formula, case, theory, remark, result
β-Si₃N₄(0001) with 6.0 OH/nm² and 6.0 NH/nm², "reaction O-H* + HfCpCl3 → O-HfCl3* + CpH (HfCpCl3 = trichloro(cyclopentadienyl)hafnium), slab cell with a surface area of 1.50 nm²", r2SCAN+rVV10, this method missed its lab check on barriers; the slab has a lower form, ΔE_TS (vs. separated reactants) 0.52 eV
amorphous SiO₂ with 4.1 OH/nm², "reaction O-[C3H9Si]* + MoF6 → O-MoF5* + [C3H9Si]F at a full inhibitor layer of (dimethylamino)trimethylsilane (bound by SiMe3(NMe2) + H* → SiC3H9* + C2H7N; 2.8 per nm²), slab cell with a surface area of 1.45 nm²", rev-vdW-DF2//r2SCAN+rVV10, not checked against measurements; one patch of a glass that a learned potential made; the slab has a lower form, ΔE_TS (vs. separated reactants) 1.61 eV; reaction barrier from the adsorbed state 1.88 eV; energy of the adsorbed products relative to the separated reactants -0.25 eV; net reaction energy with reactants and products at infinite separation -0.11 eV
amorphous Al2O3 with 7.2 OH per nm², "reaction pyrrole → NC4H4* + H* (by N-H scission), 1.11 nm² cell", HSE06-D3(BJ)//r2SCAN+rVV10, r2SCAN+rVV10 missed its lab check on barriers; one patch of a glass that a learned potential made; the slab has a lower form, ΔE_TS (vs. separated reactants) 0.32 eV
bare Ru(0001), "reaction Hf(OtBu)4 → Hf(OtBu)3* + OtBu* (Hf(OtBu)4 = tetrakis(tert-butoxo)hafnium) at a full inhibitor layer of trimethoxy(propyl)silane (bound by Si(nPr)(OMe)3 → SiC6H15O3* + ½ H2; 1.9 per nm²), 1.57 nm² cell", rev-vdW-DF2//r2SCAN+rVV10, "not checked against measurements; from a constrained structure, not a true saddle; the inhibitors move aside, over an unknown barrier", "ΔE_TS (vs. separated reactants) 3.23 eV; reaction barrier from the adsorbed state 4.06 eV; ΔE_TS, inhibited minus uninhibited surface, each at its best site 4.89 eV"
bare tungsten(110), "reaction Hf(NMe2)4 → C8H23HfN4* + H* (by C-H scission; Hf(NMe2)4 = tetrakis(dimethylamido)hafnium) at a full inhibitor layer of butylphosphonic acid (bound by BuPO3H2 → PC4H10O3* + ½ H2; 5.4 per nm²), slab cell with a surface area of 1.48 nm²", r2SCAN+rVV10, "not checked against measurements; a structure isn't fully relaxed; from a constrained structure, not a true saddle", "ΔE_TS (vs. separated reactants) 7.52 eV; reaction barrier from the adsorbed state 8.22 eV; ΔE_TS, inhibited minus uninhibited surface, each at its best site 11.14 eV"
amorphous HfO₂ with 6.7 OH/nm², "reaction [C5HF6O2]* + HfCp(NMe2)3 → NMe2* + [C5HF6O2]Hf(C5H5)(NMe2)2* (HfCp(NMe2)3 = (cyclopentadienyl)tris(dimethylamido)hafnium) at a full inhibitor layer of hexafluoroacetylacetone (enol) (bound by Hhfac + OH* → C5HO2F6* + H2O; 2.5 per nm²), less one molecule per cell,, slab cell with a surface area of 1.19 nm²", HSE06-D3(BJ)//r2SCAN+rVV10, "not checked against measurements; from a constrained structure, not a true saddle; one patch of a glass that a learned potential made; the reference layer relaxed to a lower form", ΔE_TS (vs. separated reactants) 1.25 eV; reaction barrier from the adsorbed state 2.26 eV